First-principles data

r²SCAN gives SrGe₄O₉ in P321, no. 150 (calculated at 600 K) a median speed (heat carriers along the worst direction) of 1.2 km/s and a median lifetime (heat carriers along the worst direction) of 1.6 ps.

HSE06 with spin–orbit coupling predicts that electrons in the conduction band of fluorite-type strontium dichloride has a Seebeck coefficient at 300 K (doping 1e+18 per cm³) of -377 μV/K, a Seebeck coefficient at 300 K (doping 1e+19 per cm³) of -194 μV/K, a Seebeck coefficient at 300 K (doping 1e+20 per cm³) of -107 μV/K and a Seebeck coefficient at 300 K (doping 1e+21 per cm³) of -47 μV/K.